Simulation summary

ordered Hf0.5Zr0.5SiO4 (Cm)
functional: DFT (r2SCAN)
average of the 6 shortest interatomic distances from the Si site: 1.917 Å

HfSiGe2O8 (C2/m)
functional: DFT (r2SCAN)
average of the 6 shortest interatomic distances from the Si site: 1.807 Å

Sr2SiH8 (C2/m)
functional: DFT (r2SCAN)
average of the 6 shortest interatomic distances from the Si site: 1.602 Å